## A15 Nb₃Si (Pm3̄n, #223), Pt_Nb defect, 1 of 24 replaced
r2SCAN+rVV10 results
density of states within about 0.4 eV of the Fermi energy: 0.819 states/eV per atom

## Ta2Si (I4/mcm), Pd substituting for Ta, 1 in 16
BEEF-vdW results
density of states within about 0.4 eV of the Fermi energy: 0.562 states/eV per atom

## ZrS (zirconium sulfide) (P4/nmm, #129), Li_Zr defect, 25% Li substitution
WC results
remark: doubtful: this method may have relaxed the cell to another structure than the given one
density of states within about 0.4 eV of the Fermi energy: 0.521 states/eV per atom

## intermetallic NbRu₂Cu (P4/mmm, #123), Ru_Cu⁰ defect, periodic cell with 32 atoms
HSEsol results
density of states within about 0.4 eV of the Fermi energy: 0.569 states/eV per atom